Ni13 Ti3 in #187, substitutional vanadium on the Ti site (site 1 of 2), x_V = 16.7% by WC => density of states within about 0.4 eV of the Fermi level 1.096 states/eV per atom, spin polarisation near the Fermi level -14.41 %, net spin moment of the cell 2.915 μB, largest spin moment on one atom 0.438 μB
indium monoantimonide in #129 by HSE => density of states within about 0.4 eV of the Fermi level 0.279 states/eV per atom
Al1 Ni1 Sc1 in #157, neutral Ni-site vacancy (9-fold site), 27-atom supercell by MVS => density of states within about 0.4 eV of the Fermi level 0.648 states/eV per atom
Fe1 Pd9 Ti2 in #123, substitutional Hf on the Ti site, 1 out of 8 by GGA-PBEsol => density of states within about 0.4 eV of the Fermi level 0.611 states/eV per atom, spin polarisation near the Fermi level -26.03 %, net spin moment of the cell 17.85 μB, largest spin moment on one atom 3.432 μB